{"compound": "TiWO5", "space_group": "Pmn2_1", "system": "-0.75% biaxial strain in the (100) plane", "method": "PBE", "volume [Å³/atom]": 13}
{"compound": "ScTeCl", "system": "2D sheet, on the lattice of GaTeCl", "method": "PBE", "electron affinity [eV]": 5.2}